Simulation summary

| formula | symmetry | experiment | method | result |
|---|---|---|---|---|
| Ba2La2Cu2Ti2O11 | P4/mmm | - | r2SCAN | theoretical density 6.44 g/cm³; E_hull (compound itself excluded from the hull) -18 meV atom⁻¹; E_coh 6.13 eV/atom |
| stannite-type Cu2ZnSiTe4 | - | density = 5.77 g/cm³ (stannite, 300 K, X-ray) | r2SCAN+rVV10 | theoretical density 5.80 g/cm³; E_hull (compound itself excluded from the hull) 11 meV atom⁻¹; E_coh 3.30 eV/atom |
| rhombohedral RbIrS2 | R-3m, no. 166 | - | r2SCAN+rVV10 | theoretical density 6.83 g/cm³; E_hull (compound itself excluded from the hull) -45 meV atom⁻¹; E_coh 4.47 eV/atom |
| CuAlSiSe4 | I-4 | CuAlSiSe4 (tetragonal): density = 4.23 g/cm³ | r2SCAN+rVV10 | theoretical density 4.52 g/cm³; E_hull (compound itself excluded from the hull) 1 meV atom⁻¹; E_coh 3.99 eV/atom |
| NiAs-type ScTe | P6_3/mmc, no. 194 | density = 5.65 g/cm³ (hexagonal, 298 K) | vdW-DF3-opt2 | theoretical density 5.72 g/cm³; E_hull (compound itself excluded from the hull) -20 meV atom⁻¹; total density of states (TDOS) at EF 0.79 per eV per atom |
| BaCu2Sn2 | C2/m | - | r2SCAN+rVV10 | theoretical density 6.98 g/cm³; E_hull (compound itself excluded from the hull) 34 meV atom⁻¹; E_coh 3.89 eV/atom; total density of states (TDOS) at EF 0.43 per eV per atom |
| cubic Co7Ni | Fm-3m, no. 225 | - | r2SCAN | theoretical density 9.09 g/cm³; E_hull (compound itself excluded from the hull) 17 meV atom⁻¹; E_coh 4.71 eV/atom; total density of states (TDOS) at EF 0.77 per eV per atom |
| rhombohedral Os3Te8 | R-3, no. 148 | - | r2SCAN+rVV10 | theoretical density 9.77 g/cm³; E_hull (compound itself excluded from the hull) 86 meV atom⁻¹; E_coh 4.20 eV/atom; total density of states (TDOS) at EF 0.51 per eV per atom |
| Li2Ca2Ge5O13 | P-1 | - | r2SCAN | theoretical density 3.78 g/cm³; E_hull (compound itself excluded from the hull) 44 meV atom⁻¹; E_coh 5.09 eV/atom |
| monoclinic Ho3Cu4Sn4 | C2/m, no. 12 | - | r2SCAN | theoretical density 9.12 g/cm³; E_hull (compound itself excluded from the hull) 8 meV atom⁻¹; total density of states (TDOS) at EF 0.20 per eV per atom |
| A15 Mo3Si | Pm-3n | density = 8.97 g/cm³ (A15, from lattice constants, X-ray) | r2SCAN | theoretical density 9.00 g/cm³; E_hull (compound itself excluded from the hull) -63 meV atom⁻¹; E_coh 5.72 eV/atom; total density of states (TDOS) at EF 0.44 per eV per atom |
| cubic BaSrZrSnO6 | F-43m, no. 216 | - | r2SCAN+rVV10 | theoretical density 6.29 g/cm³; E_hull (compound itself excluded from the hull) 21 meV atom⁻¹; E_coh 6.18 eV/atom |
| BiCu3Mg2O6 | R-3c | - | r2SCAN | theoretical density 6.00 g/cm³; E_hull (compound itself excluded from the hull) 92 meV atom⁻¹; E_coh 4.36 eV/atom |
| Bi2FeO6 | C2/c | - | r2SCAN | theoretical density 7.72 g/cm³; E_hull (compound itself excluded from the hull) 67 meV atom⁻¹; E_coh 4.06 eV/atom |
| orthorhombic Ti3ON | Imm2, no. 44 | - | r2SCAN | theoretical density 5.15 g/cm³; E_hull (compound itself excluded from the hull) 56 meV atom⁻¹; E_coh 6.28 eV/atom; total density of states (TDOS) at EF 0.68 per eV per atom |
| Al2BiP | I-42d | - | r2SCAN | theoretical density 4.77 g/cm³; E_hull (compound itself excluded from the hull) 59 meV atom⁻¹; E_coh 3.53 eV/atom |
| Cu2GeSeS2 | Cc | - | r2SCAN+rVV10 | theoretical density 4.98 g/cm³; E_hull (compound itself excluded from the hull) 2 meV atom⁻¹; E_coh 3.91 eV/atom |
| monoclinic CuTi2O2(PO4)2 | P2_1/c, no. 14 | density = 3.729 g/cm³ (α, powder, calculated from X-ray cell, X-ray diffraction) | r2SCAN+U | theoretical density 3.59 g/cm³; E_hull (compound itself excluded from the hull) -3 meV atom⁻¹ |
| monoclinic ordered CuTe0.5Se1.5 | Cc, no. 9 | - | r2SCAN+rVV10 | theoretical density 5.98 g/cm³; E_hull (compound itself excluded from the hull) 61 meV atom⁻¹; E_coh 3.22 eV/atom |
| triclinic CaGeO3 | P-1, no. 2 | density = 3.75 g/cm³ (wollastonite type) | r2SCAN | theoretical density 3.96 g/cm³; E_hull (compound itself excluded from the hull) 21 meV atom⁻¹; E_coh 5.41 eV/atom |
| cubic Zr3Ti3N | Fd-3m, no. 227 | - | r2SCAN | theoretical density 5.83 g/cm³; E_hull (compound itself excluded from the hull) 106 meV atom⁻¹; E_coh 5.66 eV/atom; total density of states (TDOS) at EF 0.77 per eV per atom |
| tetragonal Sr2Sc2Ge2O | I4/mmm, no. 139 | - | HSE06 | theoretical density 4.47 g/cm³; E_hull (compound itself excluded from the hull) -65 meV atom⁻¹ |
| orthorhombic NbICl3 | Immm, no. 71 | - | r2SCAN+rVV10 | theoretical density 3.83 g/cm³; E_hull (compound itself excluded from the hull) 14 meV atom⁻¹; E_coh 3.79 eV/atom |
| orthorhombic BiCoO3 | Pnma, no. 62 | - | r2SCAN | theoretical density 9.63 g/cm³; E_coh 4.31 eV/atom |
| cubic TiTa3N4 | Pm-3m, no. 221 | - | r2SCAN | theoretical density 12.95 g/cm³; E_hull (compound itself excluded from the hull) 265 meV atom⁻¹; E_coh 7.20 eV/atom; total density of states (TDOS) at EF 0.42 per eV per atom |
| tetragonal ZnBeO2 | I-42d, no. 122 | - | r2SCAN | theoretical density 4.91 g/cm³; E_hull (compound itself excluded from the hull) 43 meV atom⁻¹; E_coh 4.98 eV/atom |
| orthorhombic ordered TbGe0.25Si0.75 | Pmm2, no. 25 | - | r2SCAN | theoretical density 7.45 g/cm³; E_hull (compound itself excluded from the hull) 6 meV atom⁻¹; total density of states (TDOS) at EF 0.48 per eV per atom |
| orthorhombic SrYCuTe3 | Cmcm, no. 63 | - | r2SCAN+rVV10 | theoretical density 5.87 g/cm³; E_hull (compound itself excluded from the hull) -18 meV atom⁻¹; E_coh 4.41 eV/atom |
| tetragonal Sb2OSe2 | P4/nmm, no. 129 | - | rev-vdW-DF2 | theoretical density 6.17 g/cm³; E_hull (compound itself excluded from the hull) 65 meV atom⁻¹; total density of states (TDOS) at EF 0.01 per eV per atom |
| tetragonal La4ThSb5 | I4/m, no. 87 | - | PBEsol | theoretical density 7.03 g/cm³; E_hull (compound itself excluded from the hull) 0 meV atom⁻¹; total density of states (TDOS) at EF 0.28 per eV per atom |
| tetragonal Y4ZrN5 | I4/mmm, no. 139 | - | r2SCAN | theoretical density 6.11 g/cm³; E_hull (compound itself excluded from the hull) 25 meV atom⁻¹; E_coh 6.56 eV/atom; total density of states (TDOS) at EF 0.14 per eV per atom |
| orthorhombic SrNb2O6 | C222_1, no. 20 | SrNb2O6 (monoclinic, P21/c): density = 5.11 g/cm³ (298 K) | r2SCAN | theoretical density 5.19 g/cm³; E_hull (compound itself excluded from the hull) 49 meV atom⁻¹; E_coh 6.60 eV/atom |